Calculated properties

Si$_2$N$_2$O (Cmc2$_1$), boron–phosphorus defect pair (B$_{Si}$–P$_{Si}$), C1 geometry, q = 0 / RPBE at r2SCAN's lattice / P–O bond length at the defect 1.494 Å / interatomic distance d_B–N from the defect B, averaged over 3 adjacent N atoms 1.495 Å